DFT results

[SevenNet-0 (machine-learned potential)] CdIr7 [Fm-3m, cubic], same cell size and shape as Ir7Ga: bulk modulus B_0 = 331 GPa
[PBEsol] Hg2ZnS2Se [C2, monoclinic]: modulus of rigidity (Hill average) = 17.34 GPa, Young's modulus (Voigt–Reuss–Hill average) = 44.48 GPa, polycrystalline Poisson's ratio ν (Hill average) = 0.282, longitudinal acoustic velocity (polycrystalline average) = 2.745 km/s, polycrystalline transverse sound velocity = 1.512 km/s